At the rev-vdW-DF2 level, S substitutional at the Se site of freestanding single-layer 1T-SnSe2 (remark: not checked against measurements) shows a formation energy when neutral (from α-S and solid Se) of -0.13 eV. At the ωB97M-V//r2SCAN+rVV10 level, the reaction O-[C5H13O2Si]* + Hf(NMe2)4 → O-Hf(NMe2)3* + [C5H13O2Si]NMe2 (Hf(NMe2)4 = tetrakis(dimethylamido)hafnium) at a full inhibitor layer of trimethoxy(propyl)silane (bound by Si(nPr)(OMe)3 + H* → SiC5H13O2* + CH4O; 1.6 per nm²), less one molecule per cell, on a-Ta2O5 (4.7 OH/nm²) (1.27 nm² of surface per supercell) (remark: not checked against measurements; from a constrained structure, not a true saddle; one patch of a glass that a learned potential made; other bonds change too; the slab has a lower form) shows an apparent barrier (transition state vs. separated reactants) of 0.18 eV. According to harmonic transition-state theory on RPBE//rev-vdW-DF2, the dissociation of adsorbed MoO(C6H6) into adsorbed Mo(C6H6) and O on Mo(110) (remark: the saddle has no imaginary mode on a rigid slab; the barrier may be too low, as DFT didn't follow the whole path) has a log10 k_f(200 °C) in s⁻¹ of 4.3, a log10 k_f(300 °C) in s⁻¹ of 5.8, a log10 k_f(400 °C) in s⁻¹ of 6.8 and a log10 of the site-normalized backward rate constant in s⁻¹ at unit coverages, 300 °C of 3.4. At the PBEsol on r2SCAN geometries level, shear displacement of 1/2[1-10] across the (111) slip plane in InAs [F-43m, cubic] (shuffle-set slip) (remark: not checked against measurements) shows an unstable stacking energy, atoms relaxed only perpendicular to the fault plane of 744 mJ/m². At the HSE06 level, an O vacancy with added H near the interface of SiO2 on Si(001) (model 2) (0.8 Å on the silicon side of interface no. 1) (remark: one site in one model) shows a net spin moment, q = +1 of 0.00 μ_B, a nearest-neighbour distance of the H atom (H–Si), q = +1 of 1.654 angstrom and an IAO atomic charge of H for the defect in charge state +1 of -0.17 e. At the transition-state theory on PBE0-D3(BJ) level, the gas-phase reaction BiH2(NEtMe) → BiH + HNEtMe (remark: not checked against measurements; the products need a change of spin) shows a decadic logarithm of k∞ in s⁻¹ at a temperature of 200 °C of -1.1, a decadic logarithm of k∞ in s⁻¹ at a temperature of 300 °C of 1.4 and a decadic logarithm of k∞ in s⁻¹ at a temperature of 400 °C of 3.2. According to r²SCAN, an O atom (bonded to 2 In and 1 Zn; to 3 In and 1 Zn without the defect; 3.51 Å from the defect) at interstitial H (charge -1; as a hydroxyl; nearest metals In at 2.4 Å, In at 2.5 Å, In at 2.6 Å, In at 2.7 Å and In at 2.9 Å) in amorphous In-Ga-Zn-O (In:Ga:Zn = 10:1:1) (remark: such values missed their lab check; a learned potential made the glass; the structure isn't a minimum in HSE06; it may ionize in a larger cell; metals trap two of the electrons, and in HSE06 such forms are almost never as stable as charge +1; includes a lasting rearrangement of the glass) has a NQCC C_Q for ¹⁷O of 4.87 MHz and an asymmetry η_Q of the quadrupole coupling tensor of 0.09. According to optB88-vdW//rev-vdW-DF2, SiF4 on Ni/Si-terminated NiSi(111) (remark: the same calculation in rev-vdW-DF2 missed its lab check on binding energies) has a ΔG of adsorption at 200 °C and a pressure of 10 Pa, harmonic adsorbate model of 0.77 eV, a ΔG of adsorption at 300 °C and a pressure of 10 Pa, harmonic adsorbate model of 0.98 eV and a ΔG of adsorption at 400 °C and a pressure of 10 Pa, harmonic adsorbate model of 1.19 eV. At the LAK on r2SCAN geometries level, an In atom (neighbours O at 2.09, 2.10, 2.17, 2.22, 2.23 and 2.62 Å; nearest metal Zn at 2.97 Å; 5.44 Å from the defect) at an O vacancy (charge +1; the missing O was bonded to 2 In and 2 Zn; nearest metals In at 1.8 Å, Zn at 2.3 Å, Zn at 2.6 Å, In at 2.6 Å and Zn at 3.3 Å) in a-In-Zn-O (cation ratio In:Zn = 2:1) (remark: not checked against measurements; a learned potential made the glass; it may ionize in a larger cell; the isotropic part lacks core polarization; this form is never the stable one in HSE06) shows a Fermi contact term for ¹¹⁵In of 54.7 MHz, a smallest-magnitude principal value of the ¹¹⁵In hyperfine tensor of 53.6 MHz, a ¹¹⁵In hyperfine interaction along the principal axis of second-strongest coupling of 53.7 MHz and a largest-magnitude principal value of the ¹¹⁵In hyperfine tensor of 56.8 MHz. At the r2SCAN on r2SCAN+rVV10 geometries level, one H2O molecule in amorphous Sc2O3 network (deepest energy well in a single cell, centered 1.94 Å from the closest atom of the undisturbed matrix, with a closest contact of 1.34 Å between H and O) (remark: not checked against measurements; a learned potential made the glass; for the intact gas, which may also react with the glass) shows a gas insertion energy E_ins (w.r.t. the free gas, negative for binding) of 0.09 eV. At the r²SCAN level, an O atom (bonded to 1 In and 2 Ga; 2.69 Å from the defect) at interstitial H (charge -1; as a hydroxyl; nearest metals Ga at 2.5 Å, In at 2.5 Å, Ga at 2.6 Å, Ga at 3.0 Å and Ga at 3.0 Å) in amorphous In-Ga-Zn-O (In:Ga:Zn = 2:3:1) (remark: not checked against measurements; a learned potential made the glass; it may ionize in a larger cell; metals trap two of the electrons, and in HSE06 such forms are almost never as stable as charge +1; without the cell's charged background, about 0.2 eV higher per unit of positive charge; with the core hole its sign may differ) shows an O 1s binding energy shift without final-state effects, relative to the O average in the defect-free film of -0.10 eV and an initial-state O 1s core-level shift (CLS) from the same atom's binding energy in the pristine structure of -0.15 eV. At the RPBE on r2SCAN geometries level, the deformation stacking fault I2 on the (0001) basal plane of a random hexagonal close-packed Ru0.75Re0.25 alloy (segregation not included) (remark: the same calculation in r2SCAN missed its lab check) shows an areal fault energy of 569 mJ/m². According to r²SCAN, Ag solute atom at an Rh lattice site, coherent TB on (111), in Rh [Fm-3m, cubic] (remark: not checked against measurements) has a segregation energy at the site closest to the fault plane (negative = bound) of -0.064 eV. At the RPBE//rev-vdW-DF2 level, the reaction Ru(CF3C(O)CC(CF3)O)(hfac)* → Ru(hfac)* + CF3C(O)CC(CF3)O* on Ru(0001) (hfac: hexafluoroacetylacetonate) (remark: the barrier may be too low, as DFT didn't follow the whole path; DFT didn't follow the whole path) shows an activation energy from the adsorbed reactant of 0.91 eV. At the binary-encounter-Bethe (BEB) theory on Hartree-Fock orbitals with an ωB97M-V threshold level, gaseous MoO2Cl(NH2) (name: amidochlorodioxomolybdenum) (remark: not checked against measurements; Hartree-Fock's electronic state may differ from DFT's) shows a total electron-impact ionization cross section at the peak of 11.2 Å² and an electron energy at the ionization cross section maximum of 88 eV. At the RPBE + dilute-defect thermodynamics level, an aluminum-on-zirconium antisite in Zr4Al3 [P6/mmm, hexagonal] (zirconium site at Wyckoff position 2e) (remark: not checked against measurements) shows an effective energy of formation of the defect at low temperature, stoichiometric crystal of 1.43 eV. According to HSE06-D3(BJ)//r2SCAN+rVV10, the reaction Mg(C5H5)2(g) + H* → MgC5H5* + C5H6(g) (exchange with a surface group; the molecule's C atom bonds to the surface group's H atom, and the rest of the molecule stays on the surface) at a surface P atom on H-covered InP(001)-2×2 (one H on each dimer, 1.39 nm² cell) (remark: not checked against measurements) has a surface reaction barrier from the adsorbed reactant, E_act of 0.74 eV, an apparent activation energy (TS relative to the separated reactants) of -0.38 eV, a reverse reaction barrier relative to the adsorbed product state of 0.22 eV and an overall barrier height, largest energy difference between any state and a later, higher one, counting desorption of 1.07 eV. According to harmonic transition-state theory on optB88-vdW//rev-vdW-DF2, the elementary step CH3CH2CH2* + * → CH3CHCH2* + H* on Mo3Si(110) with Si termination (remark: the same calculation in rev-vdW-DF2 missed its lab check on barriers) has a log10 k_f(200 °C) in s⁻¹ of 1.6, a log10 k_f(300 °C) in s⁻¹ of 3.6, a log10 k_f(400 °C) in s⁻¹ of 5.0 and a log10 of the site-normalized backward rate constant in s⁻¹ at unit coverages, 300 °C of 10.5. At the r2SCAN on HSE06 geometries level, a complex of a vacancy on the zinc sublattice and a tin dopant on a zinc site in ZnO (charge +1, spin 1/2, about C1 symmetry, nucleus: Zn with 4 O at 1.93 to 2.00 Å, 2.0 Å from the atom with the most spin) (remark: the isotropic part lacks core polarization) shows an isotropic hyperfine coupling constant of ⁶⁷Zn of -19.2 MHz and a b(⁶⁷Zn) (hyperfine convention A∥ = a + 2b) of -2.13 MHz. According to r2SCAN+rVV10, the reaction SiMe3(NHSiMe3) → hmds* + H* (by N-H scission; SiMe3(NHSiMe3) = hexamethyldisilazane) on clean (110) surface of tungsten (1.13 nm² of surface per supercell) has a d_TS(N–H) of the bond cleaved in the reaction of 1.42 angstrom and a lower bound on the imaginary frequency of the transition state of 1381 cm⁻¹. According to RPBE//rev-vdW-DF2, the reaction CHCHCHC* → CHCHC* + CH* on Al-terminated RuAl(100) (remark: not checked against measurements) has an energy of reaction with all species adsorbed separately of 0.64 eV. According to r2SCAN on r2SCAN+rVV10 geometries, a surface Ir atom (bonded to 9 Ir, and to Xe of the adsorbate; level with the adsorbate-free surface's top heavy atom) beside reacted XeF2 (split into Xe (on Ir) and 2 × F (on Ir)) on pristine iridium (111) substrate (coverage = 0.98/nm2) (remark: other products may be lower) has an Ir Bader charge (ground state) of -0.01 e and a Q_Bader of Ir (final state, incl. core-hole charge) of -0.17 e. According to a collision-limit estimate on r2SCAN-D4//PBE0-D3(BJ), the gas-phase reaction [Ge(OiPr)2]2 → 2 Ge(OiPr)2 (remark: not checked against measurements) has an upper bound on log10(k∞/s⁻¹) at 200 °C of 10.2 and an upper bound on log10(k∞/s⁻¹) at 300 °C of 12.1. According to PBEsol, polar orthorhombic (Pca21) Hf0.5Zr0.5O2 with Lu on 3.12% of the cation sites and Ta on 3.12% of the cation sites (stress-free, one quasi-random Hf15Zr15LuTaO64 cell, uniform polarization reversal with oxygen crossing the cation planes, through Pbcm) (remark: not checked against measurements) has a polarization reversal barrier of 151.5 meV per formula unit, an E_reversed − E_initial (dopants fixed in place) of 0.6 meV per formula unit and a P_s = ΔP/2 along the c axis of 67.1 μC cm⁻². According to RPBE//r2SCAN+rVV10, the reaction O-GaMe2* + O3 → O-GaMe(CH2-OOOH)* (oxidant's insertion; following O-H* + GaMe3 → O-GaMe2* + CH4; the grafted Ga is bonded to one O and one OH of the surface) on α-cristobalite SiO2(101) with 4.9 single silanols per nm² (1.63 nm² cell) (remark: not checked against measurements; an electron probably moves on adsorption; the surface has already gained unpaired spins) has an E_ads before reaction (negative = bound) of -0.08 eV. At the PW6B95-D3(BJ)//ωB97X-D3(BJ) level, the post-reactive complex in the gas-phase abstraction reaction of H atoms with VCl4 to give VCl3 and HCl (triplet state) (remark: not checked against measurements) shows a relative enthalpy at 298 K (vs. separated reactants) of -203.3 kJ/mol. According to r2SCAN+rVV10, the band of the bend of GeH bonded to three Ge (4 modes per cell) at the reacting site after the step Ge-H* + MoO2Cl2 → Ge-MoO2Cl* + HCl on Ge(100)-(2×1):H with one H bonded to each Ge of every dimer (computational cell 1.3 nm² in area) (remark: the product may have lower forms) has a harmonic wavenumber of the lowest mode in the band of 547 cm⁻¹ and an upper end of the band's harmonic frequency range of 571 cm⁻¹. At the r²SCAN level, monoclinic (P21/c) HfO2 with Nb on 3.12% of the cation sites and N on 1.56% of the anion sites (stress-free, one quasi-random Hf31NbO63N cell) (remark: not checked against measurements) shows an energy referenced to the polar Pca21 structure of -65.3 meV per formula unit. According to transition-state theory on optB88-vdW//r2SCAN+rVV10, the reaction O-H* + Si(nPr)(OMe)3 → O-Si(nPr)(OMe)2* + MeOH (Si(nPr)(OMe)3 = trimethoxy(propyl)silane) on a-WO3 with 4.1 OH/nm² (W native oxide model) (1.46 nm² supercell, gas pressure 10 Pa) (remark: r2SCAN+rVV10 missed its lab check on sticking probabilities; a higher saddle may lie on the way; an upper limit; no saddle was found; one patch of a glass that a learned potential made) has a decadic logarithm of the reaction probability per incident molecule at 250 °C of 0.0. According to r²SCAN, a complex of the hydrogen interstitial and a chlorine dopant on a carbon site in 4H-SiC (4H polytype, charge +1, C1 symmetry, local vibrational mode: the 3rd highest of 3, a bend or wag of H across its bond to Si) has a wave number within the harmonic approximation of 1305 cm⁻¹. According to r²SCAN, the hydrogen interstitial in beta-Si3N4 [P63/m, hexagonal] (charge +1, C3 symmetry, atom: the defect's H, with 1 N as neighbours) has a largest wavenumber from the one-atom partial Hessian (rest of the lattice frozen) of 2348 cm⁻¹, a ν̃_E (intermediate-stiffness axis, all other atoms fixed) of 1352 cm⁻¹ and a single-atom vibrational frequency in the softest direction with all other atoms frozen of 1349 cm⁻¹. According to transition-state theory on r2SCAN+rVV10, the reaction O-H* + MoCl5 → O-MoCl4* + HCl at a full inhibitor layer of butylphosphonic acid (bound by BuPO3H2 + OH* → PC4H10O3* + H2O; 3.3 per nm²), less one molecule per cell, on amorphous HfO2 with 6.7 OH per nm² (1.19 nm² cell, gas at 10 Pa) (remark: not checked against measurements; from a constrained structure, not a true saddle; one patch of a glass that a learned potential made; with estimated vibrations) has an Arrhenius activation energy for reaction from the adsorbed state (400 °C) of 0.57 eV, a log10 of the prefactor of the reaction from the adsorbed state in s⁻¹ at 400 °C of 13.2, a log10 of the rate constant from the adsorbed state in s⁻¹ at 400 °C of 8.9 and a decadic logarithm of the reaction probability per incident molecule at 400 °C of -0.2.